Calculated properties

With HSE06 on r2SCAN geometries, we obtain for an O atom (bonded to 1 Ga and 3 Zn; 3.31 Å from the defect) at interstitial H (charge -1; as a hydroxyl; nearest metals Zn at 2.3 Å, Zn at 2.4 Å, Zn at 2.4 Å, Zn at 2.7 Å and Ga at 2.9 Å) in amorphous gallium-zinc oxide (1:2 Ga:Zn) (remark: such values missed their lab check; a learned potential made the glass; it may ionize in a larger cell; metals trap two of the electrons, and in HSE06 such forms are almost never as stable as charge +1; includes a lasting rearrangement of the glass) a ¹⁷O quadrupolar coupling constant C_Q of -1.41 MHz.
Calculations on an O atom (bonded to 2 In and 2 Ga; 3.53 Å from the defect) at two interstitial H from a split H2 (charge 0; as one H on metal and a hydroxyl; the metals nearest to either H are In at 1.8 Å, Ga at 2.3 Å, In at 2.7 Å, In at 2.7 Å and In at 2.8 Å) in amorphous indium-gallium oxide (1:1 In:Ga) with LAK on r2SCAN geometries (remark: such values missed their lab check; a learned potential made the glass) yield a ¹⁷O quadrupolar coupling constant C_Q of 2.77 MHz.
Calculations on an O atom (bonded to 2 In and 2 Ga at 1.91 to 2.32 Å) in amorphous indium-gallium oxide (2:1 In:Ga) (quenched structure 7, no defects) with r2SCAN with semicore states (remark: such values missed their lab check; a learned potential made the glass) yield a ¹⁷O quadrupolar coupling constant C_Q of 2.70 MHz.
With HSE06 on r2SCAN geometries, we obtain for an O atom (bonded to 1 In and 2 Ga; 3.25 Å from the defect) at interstitial H (charge +1; as a hydroxyl; nearest metals Ga at 2.4 Å, Ga at 2.6 Å, Ga at 2.7 Å, In at 2.8 Å and In at 2.9 Å) in amorphous indium-gallium oxide (1:5 In:Ga) (remark: such values missed their lab check; a learned potential made the glass) a ¹⁷O quadrupolar coupling constant C_Q of 5.22 MHz.
Calculations on an O atom (bonded to 3 In; 2.98 Å from the defect) at interstitial H (charge -1; as a hydroxyl; nearest metals Zn at 2.6 Å, In at 2.9 Å, In at 2.9 Å, Ga at 3.0 Å and In at 3.1 Å) in amorphous In-Ga-Zn oxide (In:Ga:Zn = 3:1:1) with r2SCAN (remark: such values missed their lab check; a learned potential made the glass; it may ionize in a larger cell; metals trap two of the electrons, and in HSE06 such forms are almost never as stable as charge +1) yield a ¹⁷O quadrupolar coupling constant C_Q of 5.93 MHz and a quadrupole asymmetry parameter η of 0.65.
Calculations on an O atom (bonded to 3 In; 2.06 Å from the defect) at interstitial H (charge -1; as a hydroxyl; nearest metals Ga at 2.3 Å, Ga at 2.6 Å, Zn at 2.6 Å, Ga at 2.7 Å and In at 2.9 Å) in amorphous indium gallium zinc oxide with an atomic ratio of In:Ga:Zn = 3:2:1 with LAK on r2SCAN geometries (remark: such values missed their lab check; a learned potential made the glass; it may ionize in a larger cell; metals trap two of the electrons, and in HSE06 such forms are almost never as stable as charge +1) yield a ¹⁷O quadrupolar coupling constant C_Q of 4.18 MHz.
With r2SCAN, we obtain for an O atom (bonded to 2 In and 1 Zn; 3.50 Å from the defect) at interstitial H (charge -1; as a hydroxyl; nearest metals Zn at 2.5 Å, Ga at 2.7 Å, Zn at 2.7 Å, In at 2.9 Å and In at 2.9 Å) in amorphous indium gallium zinc oxide with an atomic ratio of In:Ga:Zn = 2:1:3 (remark: such values missed their lab check; a learned potential made the glass; it may ionize in a larger cell; metals trap two of the electrons, and in HSE06 such forms are almost never as stable as charge +1; includes a lasting rearrangement of the glass) a ¹⁷O quadrupolar coupling constant C_Q of 4.57 MHz and a quadrupole asymmetry parameter η of 0.32.
With r2SCAN, we obtain for an O atom (of a hydroxyl; neighbours Zn at 1.96 Å (which has 4 O), In at 2.12 Å (6 O); H at 0.990 Å; 0.99 Å from the defect) at interstitial H (charge -1; as a hydroxyl; nearest metals In at 2.5 Å, Zn at 2.5 Å, In at 2.6 Å, In at 2.7 Å and In at 3.0 Å) in amorphous indium-zinc oxide (2:1 In:Zn) (remark: such values missed their lab check; a learned potential made the glass; it may ionize in a larger cell; metals trap two of the electrons, and in HSE06 such forms are almost never as stable as charge +1; the sign means little, as η is near 1) a ¹⁷O quadrupolar coupling constant C_Q of -4.08 MHz and a quadrupole asymmetry parameter η of 0.94.
With HSE06 on r2SCAN geometries, we obtain for an O atom (bonded to 1 In and 2 Ga; 3.40 Å from the defect) at an O vacancy (charge +2; the missing O was bonded to 2 Ga and 1 Zn; nearest metals Ga at 2.0 Å, Zn at 2.1 Å, Zn at 2.7 Å, Ga at 3.2 Å and Ga at 3.2 Å) in amorphous In-Ga-Zn oxide (In:Ga:Zn = 2:3:1) (remark: such values missed their lab check; a learned potential made the glass; includes a lasting rearrangement of the glass; the sign means little, as η is near 1) a ¹⁷O quadrupolar coupling constant C_Q of 5.74 MHz.
Calculations on an O atom (bonded to 1 In and 2 Ga; 3.34 Å from the defect) at interstitial H (charge -1; as a hydroxyl; nearest metals Zn at 2.4 Å, Ga at 2.4 Å, Ga at 2.4 Å, Ga at 2.5 Å and Ga at 2.7 Å) in amorphous indium gallium zinc oxide with an atomic ratio of In:Ga:Zn = 1:4:1 with r2SCAN (remark: such values missed their lab check; a learned potential made the glass; metals trap two of the electrons, and in HSE06 such forms are almost never as stable as charge +1; includes a lasting rearrangement of the glass) yield a ¹⁷O quadrupolar coupling constant C_Q of 5.52 MHz and a quadrupole asymmetry parameter η of 0.41.
With HSE06 on r2SCAN geometries, we obtain for an O atom (bonded to 1 In and 3 Zn; 2.95 Å from the defect) at an O vacancy holding one H (charge +1; as H on metal; the missing O was bonded to 1 In and 3 Zn; nearest metals Zn at 1.8 Å, Zn at 2.0 Å, In at 2.4 Å, Zn at 2.5 Å and Zn at 3.0 Å) in amorphous indium-zinc oxide (1:3 In:Zn) (remark: such values missed their lab check; a learned potential made the glass) a ¹⁷O quadrupolar coupling constant C_Q of -2.64 MHz.
With LAK on r2SCAN geometries, we obtain for an O atom (bonded to 2 In, 1 Ga and 1 Zn at 1.87 to 2.26 Å) in amorphous indium gallium zinc oxide with an atomic ratio of In:Ga:Zn = 10:1:1 (quenched structure 7, no defects) (remark: such values missed their lab check; a learned potential made the glass) a ¹⁷O quadrupolar coupling constant C_Q of -1.07 MHz.
With HSE06 on r2SCAN geometries, we obtain for an O atom (bonded to 3 In; 2.85 Å from the defect) at interstitial H (charge +1; as a hydroxyl; nearest metals In at 2.5 Å, In at 2.6 Å, In at 2.7 Å, In at 2.8 Å and Zn at 2.9 Å) in amorphous indium-zinc oxide (5:1 In:Zn) (remark: such values missed their lab check; a learned potential made the glass) a ¹⁷O quadrupolar coupling constant C_Q of 5.90 MHz.
With LAK on r2SCAN geometries, we obtain for an O atom (bonded to 4 In; 3.68 Å from the defect) at an O vacancy holding one H (charge +1; as H on metal; the missing O was bonded to 2 In and 2 Zn; nearest metals Zn at 1.9 Å, In at 2.1 Å, Zn at 2.6 Å, In at 3.0 Å and In at 3.6 Å) in amorphous In-Zn oxide (In:Zn = 1:1) (remark: such values missed their lab check; a learned potential made the glass) a ¹⁷O quadrupolar coupling constant C_Q of -2.32 MHz.
With r2SCAN, we obtain for an O atom (bonded to 1 In, 1 Ga and 1 Zn; 3.75 Å from the defect) at an O vacancy (charge +2; the missing O was bonded to 2 Ga and 1 Zn; nearest metals Ga at 1.9 Å, Zn at 2.1 Å, Ga at 2.6 Å, Ga at 3.2 Å and Zn at 3.3 Å) in amorphous indium gallium zinc oxide with an atomic ratio of In:Ga:Zn = 1:3:2 (remark: such values missed their lab check; a learned potential made the glass) a ¹⁷O quadrupolar coupling constant C_Q of 3.67 MHz and a quadrupole asymmetry parameter η of 0.64.
With HSE06 on r2SCAN geometries, we obtain for an O atom (bonded to 3 In; 3.96 Å from the defect) at interstitial H (charge +1; as a hydroxyl; nearest metals In at 2.6 Å, In at 2.6 Å, In at 2.6 Å, In at 2.7 Å and In at 2.8 Å) in amorphous In2O3 (remark: such values missed their lab check; a learned potential made the glass) a ¹⁷O quadrupolar coupling constant C_Q of 5.54 MHz.
With HSE06 on r2SCAN geometries, we obtain for an O atom (bonded to 1 In, 1 Ga and 1 Zn; 2.90 Å from the defect) at an O vacancy holding one H (charge -1; as H on metal; the missing O was bonded to 1 In, 1 Ga and 2 Zn; nearest metals Zn at 1.9 Å, Zn at 2.0 Å, Ga at 2.0 Å, In at 2.2 Å and Zn at 2.8 Å) in amorphous In-Ga-Zn oxide (In:Ga:Zn = 1:3:6) (remark: such values missed their lab check; a learned potential made the glass; it may ionize in a larger cell; metals trap two of the electrons, and in HSE06 such forms are almost never as stable as charge +1) a ¹⁷O quadrupolar coupling constant C_Q of 5.08 MHz.
With r2SCAN, we obtain for an O atom (bonded to 3 Ga; 3.40 Å from the defect) at an O vacancy holding two H (charge +2; as one H on metal and a hydroxyl; the missing O was bonded to 3 Ga; nearest metals Ga at 1.9 Å, Ga at 2.3 Å, Ga at 2.5 Å, Ga at 2.7 Å and Ga at 2.9 Å) in amorphous Ga2O3 (remark: such values missed their lab check; a learned potential made the glass) a ¹⁷O quadrupolar coupling constant C_Q of 5.31 MHz and a quadrupole asymmetry parameter η of 0.80.
With r2SCAN, we obtain for an O atom (bonded to 2 In and 2 Zn; 2.49 Å from the defect) at an O vacancy with one H 2.6 Å away (charge -1; as H on metal; the missing O was bonded to 2 In and 2 Zn; the metals nearest to the vacant site are Zn at 1.6 Å, In at 1.9 Å, In at 2.1 Å, Zn at 2.5 Å and Zn at 3.5 Å) in amorphous indium gallium zinc oxide with an atomic ratio of In:Ga:Zn = 2:1:1 (remark: such values missed their lab check; a learned potential made the glass; metals trap two of the electrons, and in HSE06 such forms are almost never as stable as charge +1) a ¹⁷O quadrupolar coupling constant C_Q of 2.46 MHz and a quadrupole asymmetry parameter η of 0.76.
With LAK on r2SCAN geometries, we obtain for an O atom (bonded to 3 Ga; 3.18 Å from the defect) at an O vacancy (charge 0; the missing O was bonded to 2 Ga and 1 Zn; nearest metals Ga at 1.5 Å, Ga at 1.7 Å, Zn at 2.5 Å, Ga at 3.5 Å and Ga at 3.8 Å) in amorphous Ga-Zn oxide (Ga:Zn = 1:1) (remark: such values missed their lab check; a learned potential made the glass; the sign means little, as η is near 1) a ¹⁷O quadrupolar coupling constant C_Q of 3.23 MHz.
Calculations on an O atom (bonded to 4 Zn; 2.70 Å from the defect) at an O vacancy holding one H (charge -1; as H on metal; the missing O was bonded to 1 Ga and 2 Zn; nearest metals Ga at 1.5 Å, Zn at 1.5 Å, Zn at 1.9 Å, Zn at 3.1 Å and Zn at 3.2 Å) in amorphous gallium-zinc oxide (1:5 Ga:Zn) with HSE06 on r2SCAN geometries (remark: such values missed their lab check; a learned potential made the glass; it may ionize in a larger cell; metals trap two of the electrons, and in HSE06 such forms are almost never as stable as charge +1) yield a ¹⁷O quadrupolar coupling constant C_Q of 2.02 MHz.
Calculations on an O atom (neighbours Ga at 1.86 Å (which has 4 O), Ga at 1.89 Å (4 O), Ga at 1.98 Å (4 O); 1.81 Å from the defect) at an O vacancy (charge +2; the missing O was bonded to 3 Ga; nearest metals Ga at 1.8 Å, Ga at 2.4 Å, Ga at 2.6 Å, Ga at 2.9 Å and Ga at 3.3 Å) in amorphous gallium-zinc oxide (5:1 Ga:Zn) with LAK on r2SCAN geometries (remark: such values missed their lab check; a learned potential made the glass; includes a lasting rearrangement of the glass) yield a ¹⁷O quadrupolar coupling constant C_Q of 5.35 MHz and a quadrupole asymmetry parameter η of 0.40.
With LAK on r2SCAN geometries, we obtain for an O atom (bonded to 3 In and 1 Zn; 3.95 Å from the defect) at interstitial H (charge +1; as a hydroxyl; nearest metals Zn at 2.5 Å, Zn at 2.5 Å, Zn at 2.7 Å, Zn at 2.7 Å and In at 2.8 Å) in amorphous indium-zinc oxide (1:2 In:Zn) (remark: such values missed their lab check; a learned potential made the glass; the sign means little, as η is near 1) a ¹⁷O quadrupolar coupling constant C_Q of 2.18 MHz.
With HSE06 on r2SCAN geometries, we obtain for an O atom (bonded to 1 In, 2 Ga and 1 Zn; 2.98 Å from the defect) at interstitial H (charge -1; as H on metal; nearest metals Ga at 1.5 Å, Ga at 2.6 Å, Ga at 2.8 Å, Ga at 3.4 Å and Zn at 3.4 Å) in amorphous indium gallium zinc oxide with an atomic ratio of In:Ga:Zn = 1:2:1 (remark: such values missed their lab check; a learned potential made the glass; usually not the lowest form at this charge; includes a lasting rearrangement of the glass; the sign means little, as η is near 1) a ¹⁷O quadrupolar coupling constant C_Q of -2.50 MHz.
With LAK on r2SCAN geometries, we obtain for an O atom (bonded to 4 In at 2.08 to 2.25 Å) in amorphous indium-gallium oxide (3:1 In:Ga) (quenched structure 5, no defects) (remark: such values missed their lab check; a learned potential made the glass; the sign means little, as η is near 1) a ¹⁷O quadrupolar coupling constant C_Q of 2.15 MHz.
Calculations on an O atom (neighbours Ga at 1.96 Å (which has 5 O), In at 2.19 Å (6 O), In at 2.19 Å (5 O), In at 2.32 Å (7 O); 3.99 Å from the defect) at an O vacancy with one H 2.6 Å away (charge -1; as H on metal; the missing O was bonded to 3 In and 1 Zn; the metals nearest to the vacant site are Ga at 1.7 Å, In at 1.7 Å, In at 2.5 Å, In at 2.9 Å and Zn at 3.2 Å) in amorphous indium gallium zinc oxide with an atomic ratio of In:Ga:Zn = 4:1:1 with LAK on r2SCAN geometries (remark: such values missed their lab check; a learned potential made the glass; metals trap two of the electrons, and in HSE06 such forms are almost never as stable as charge +1; the sign means little, as η is near 1) yield a ¹⁷O quadrupolar coupling constant C_Q of -2.32 MHz and a quadrupole asymmetry parameter η of 0.77.
With HSE06 on r2SCAN geometries, we obtain for an O atom (bonded to 1 In and 3 Zn; 2.88 Å from the defect) at an O vacancy holding one H (charge -1; as H on metal; the missing O was bonded to 2 In and 2 Zn; nearest metals Zn at 1.8 Å, In at 2.3 Å, In at 2.4 Å, Zn at 2.7 Å and Zn at 3.6 Å) in amorphous indium-zinc oxide (1:5 In:Zn) (remark: such values missed their lab check; a learned potential made the glass; it may ionize in a larger cell; metals trap two of the electrons, and in HSE06 such forms are almost never as stable as charge +1) a ¹⁷O quadrupolar coupling constant C_Q of 1.92 MHz.
Calculations on an O atom (bonded to 1 In and 3 Zn; 3.18 Å from the defect) at an O vacancy holding one H (charge +1; as H on metal; the missing O was bonded to 3 In and 1 Zn; nearest metals Zn at 2.0 Å, In at 2.3 Å, In at 2.4 Å, In at 2.8 Å and In at 2.8 Å) in amorphous In-Ga-Zn oxide (In:Ga:Zn = 5:1:6) with HSE06 on r2SCAN geometries (remark: such values missed their lab check; a learned potential made the glass) yield a ¹⁷O quadrupolar coupling constant C_Q of -2.99 MHz.
Calculations on an O atom (bonded to 3 Ga; 3.42 Å from the defect) at interstitial H (charge -1; as a hydroxyl; nearest metals Ga at 2.5 Å, In at 2.7 Å, Ga at 3.1 Å, In at 3.2 Å and Ga at 3.2 Å) in amorphous In-Ga oxide (In:Ga = 1:2) with HSE06 on r2SCAN geometries (remark: such values missed their lab check; a learned potential made the glass; the structure isn't a minimum in HSE06; metals trap two of the electrons, and in HSE06 such forms are almost never as stable as charge +1; includes a lasting rearrangement of the glass) yield a ¹⁷O quadrupolar coupling constant C_Q of 5.86 MHz.
Calculations on an O atom (bonded to 1 In and 3 Zn; 3.06 Å from the defect) at an O vacancy with one H 4.2 Å away (charge -1; as H on metal; the missing O was bonded to 4 Zn; the metals nearest to the vacant site are Zn at 1.5 Å, Zn at 1.7 Å, In at 2.1 Å, Zn at 2.7 Å and Zn at 3.3 Å) in amorphous indium gallium zinc oxide with an atomic ratio of In:Ga:Zn = 1:1:4 with r2SCAN (remark: such values missed their lab check; a learned potential made the glass; it may ionize in a larger cell; metals trap two of the electrons, and in HSE06 such forms are almost never as stable as charge +1) yield a ¹⁷O quadrupolar coupling constant C_Q of 2.88 MHz and a quadrupole asymmetry parameter η of 0.45.
With r2SCAN, we obtain for an O atom (bonded to 1 In, 1 Ga and 2 Zn; 3.30 Å from the defect) at an O vacancy (charge 0; the missing O was bonded to 1 Ga and 3 Zn; nearest metals Ga at 1.4 Å, Zn at 1.7 Å, Zn at 1.7 Å, Zn at 2.3 Å and Zn at 3.3 Å) in amorphous In-Ga-Zn oxide (In:Ga:Zn = 1:1:2) (remark: such values missed their lab check; a learned potential made the glass) a ¹⁷O quadrupolar coupling constant C_Q of 2.92 MHz and a quadrupole asymmetry parameter η of 0.68.